First-principles data

When a two-dimensional structure of CrNbTe<sub>4</sub> (+1% in-plane biaxial strain) is calculated with MACE-MPA-0 (machine-learned potential), the elastic strain energy is 1.093 meV/atom and the average in-plane stress σ<sub>2D</sub> (+ tensile, − compressive) is 0.423 N/m.

We ran MACE-MPA-0 (machine-learned potential) on YSc<sub>2</sub>In<sub>3</sub>N<sub>6</sub> (Cm) (under biaxial strain of -1.2% in the (001) plane) and found that its elastic strain energy is 3.136 meV/atom and its mean biaxial stress (tension positive) is -3.356 GPa.

When HfSnS<sub>4</sub> (Cmmm) (under biaxial strain of +2% in the (001) plane) is calculated with PET-OMat-S (machine-learned potential), the elastic strain energy is 5.783 meV/atom and the mean biaxial stress (tension positive) is 1.929 GPa.

We ran PET-OMAD-S (machine-learned potential) on ScGaN<sub>2</sub> (P4/mmm) (-2.4% [100] uniaxial strain) and found that its elastic strain energy is 8.103 meV/atom and its uniaxial stress (tension positive) is -10.60 GPa.

We ran GFN1-xTB (tight binding) on Ge<sub>3</sub>Si<sub>13</sub> (Cm) (-2% [100] uniaxial strain) and found that its elastic strain energy is 3.823 meV/atom and its uniaxial stress (tension positive) is -2.731 GPa.

When SnGe<sub>2</sub>SiO<sub>8</sub> (C2/m) ((001) biaxial strain, ε<sub>∥</sub> = +3%, ε<sub>⊥</sub> = 0) is calculated with MACE-MPA-0 (machine-learned potential), the elastic strain energy is 27.91 meV/atom and the mean biaxial stress (tension positive) is 14.06 GPa.

When Pb2ZrTiO6 (Amm2) (-0.75% biaxial strain in the (001) plane) is calculated with MACE-MPA-0 (machine-learned potential), the elastic strain energy is 0.533 meV/atom and the mean biaxial stress (tension positive) is -0.782 GPa.

When Sn<sub>3</sub>ZnO<sub>4</sub> (Pmm2) (under biaxial strain of +1% in the (001) plane) is calculated with PBE+D3, the elastic strain energy is 1.565 meV/atom and the mean biaxial stress (tension positive) is 1.413 GPa.